DFT results

formula	space group	case	functional	theoretical band gap E_g [eV]
Ru6ZrHf5(010) surface	Cmmm	20.5 Å slab	GAM	0.00
GaRuMg	-	(100) slab, ~10 Å thick, indexed on the ordered crystal's axes, outermost Ga replaced by In	HISS	0.00
potassium phosphide	P63/mmc	-	DFT-r2SCAN	0.63
HfCl4	P2/c	-	HSEsol	5.15
AlCu3Ag2	-	(001) slab, ~13 Å thick, indexed on the ordered crystal's axes, outermost Ag replaced by Co	DFT-HSE06	0.00
InAlAs2	P3m1	-	GW (G₀W₀@r²SCAN)	1.48
AlCoIrHf	I-4m2	-	HISS	0.00
Zn2Cd3S5	-	(100) slab, roughly 8 Å in thickness, a {110} face of the cubic parent, outermost sulfur substituted with tellurium	SCAN+rVV10	1.48